We ran HSE06 on r2SCAN geometries on Si-site Bi at a full 60° dislocation in silicon (Si) [Fd-3m] (Burgers vector 1/2⟨110⟩, line along ⟨110⟩, glide plane (111), core structure: glide set, with a 5/7 ring and its core atoms paired along the line, one defect per 15.4 Å of line) (remark: the same calculation in r2SCAN missed its lab check) and found that its defect–dislocation binding energy at EF = EV + 0.23 eV, positive for attraction is 0.76 eV and its defect–dislocation binding energy at EF = EV + 0.73 eV, positive for attraction is 0.76 eV.